First-principles data

| Compound | System | Method | Largest F-Mo-H angle [degrees] |
|---|---|---|---|
| gaseous MoHF4 | name: tetrafluorohydridomolybdenum | ωB97X-D3(BJ) | 111 |